Calculated properties

Si at the Σ7(321)[-111] symmetric tilt GB in fcc Ir, solute coverage of 1.21 nm⁻² by RPBE (remark: the same calculation in r2SCAN missed its lab check) -> minimum segregation energy over all sites, relative to the most stable bulk Ir site (negative if bound) -0.90 eV